[DFT-PBEsol] Ta₅VCN₅ (space group P3m1): near-Fermi-level density of states (DOS, window half-width ≈ 0.4 eV) = 0.298 states/eV per atom
[vdW-DF2] Co₃GaAl₂Zn (space group C2/m): near-Fermi-level density of states (DOS, window half-width ≈ 0.4 eV) = 0.521 states/eV per atom, near-E_F spin polarization = 6.45 %, largest local spin magnetic moment μ_spin = 0.239 μB
[DFT-r2SCAN] Mg₃Rh₃Ge (space group R3̄m), In_Mg, 1/12 substitution: near-Fermi-level density of states (DOS, window half-width ≈ 0.4 eV) = 0.248 states/eV per atom
[DFT-PBEsol] TaTiAl2 (space group P4/mmm): near-Fermi-level density of states (DOS, window half-width ≈ 0.4 eV) = 0.667 states/eV per atom
[DFT-PBEsol] titanium monofluoride (TiF), O_F in a sheet, 1/18 substitution: near-Fermi-level density of states (DOS, window half-width ≈ 0.4 eV) = 0.220 states/eV per atom
[DFT-r2SCAN] ZrHfTa3Co (space group I4/mmm): near-Fermi-level density of states (DOS, window half-width ≈ 0.4 eV) = 1.088 states/eV per atom, excess enthalpy over a mechanical mixture of P4/mmm ZrHf₄Co and P4/mmm ZrTa₄Co = 7.069 meV atom⁻¹
[DFT (LDA)] BiTeS₂O (space group P4/nmm), neutral Te_Bi, 40-atom supercell: near-Fermi-level density of states (DOS, window half-width ≈ 0.4 eV) = 0.189 states/eV per atom
[r2SCAN+rVV10] LaNi₂Ga₅ (space group Immm): near-Fermi-level density of states (DOS, window half-width ≈ 0.4 eV) = 0.319 states/eV per atom
[DFT-r2SCAN] Ca₂Zn₃ (space group Immm): near-Fermi-level density of states (DOS, window half-width ≈ 0.4 eV) = 0.522 states/eV per atom
[GAM] TiNb2Mn3 (space group P4/mmm): near-Fermi-level density of states (DOS, window half-width ≈ 0.4 eV) = 0.656 states/eV per atom, near-E_F spin polarization = -32.93 %
[HSEsol] Ta6GaSb (space group Pm-3), neutral Ga vacancy, 32-atom cell: near-Fermi-level density of states (DOS, window half-width ≈ 0.4 eV) = 0.802 states/eV per atom
[AM05] Ti2InN (space group P63/mmc): near-Fermi-level density of states (DOS, window half-width ≈ 0.4 eV) = 0.530 states/eV per atom